Computed values

Compound; Space group; Functional; Mean bond length at the Mg site for 6-fold coordination [Å]; Mean bond length at the Hg site for 6-fold coordination [Å]
monoclinic ordered HMg0.5Hg0.5OF; Pm; r2SCAN meta-GGA; 2.065; 2.372